Ta<sub>2</sub>Ni<sub>3</sub>Pt<sub>4</sub> (C2/m) by r²SCAN -> plasma energy 3.33 eV, root-mean-square Fermi velocity 3.22 ×10⁵ m/s, ρ<sub>0λ</sub> product 15.0 ×10⁻¹⁶ Ω m², lowest free-carrier plasma energy 2.72 eV, ω<sub>p</sub>,max 3.63 eV, ρ × λ (best axis) 12.6 ×10⁻¹⁶ Ω m²
C4H16Fe3N4Se4 (C2/c) by r2SCAN+rVV10 -> formation energy -0.28 eV/atom